| Compound | Space group | System | Method | Remark | Lattice thermal conductivity κL at 200 K [W/mK] | Lattice thermal conductivity κL at 400 K [W/mK] | Lattice thermal conductivity κL at 600 K [W/mK] |
|---|---|---|---|---|---|---|---|
| 4H-SiC | P6_3mc, No. 186 | Li incorporated on the C sublattice (Li_C), 4H phase, Li displaced from the quasi-cubic C site into an interstitial-vacancy-like geometry, +1 charge state, 1×10²⁰ defects per cm³, without phonon-electron scattering, isotropic average | PBEsol (partly with r²SCAN force constants) + T-matrix and Boltzmann transport | the same calculation in r2SCAN missed its lab check on dopants that give free carriers; the defect's scattering is probably a little low; from a small supercell, whose images affect the defect strongly; sensitive to a small gap between the defect's levels | 193 | 97.4 | 70.3 |